First-principles data

[transition-state theory on r2SCAN+rVV10] amorphous HfO2 with 6.7 OH per nm², reaction O-H* + Hf(OiPr)4 → O-Hf(OiPr)3* + iPrOH (Hf(OiPr)4 = tetraisopropoxohafnium) at a full inhibitor layer of bis(dimethylamino)dimethylsilane (bound by SiMe2(NMe2)2 + H* → SiC4H12N* + C2H7N; 1.7 per nm²), less one molecule per cell,, 1.19 nm² cell, gas at 10 Pa (remark: not checked against measurements; crowded by its periodic images; one patch of a glass that a learned potential made; with estimated vibrations): Arrhenius activation energy referenced to the adsorbed state at 250 °C = 0.31 eV, base-10 logarithm of the Arrhenius A factor for reaction from the adsorbed precursor state in s⁻¹ at 250 °C = 13.1, log10(k/s⁻¹) from the adsorbed state at 250 °C = 10.1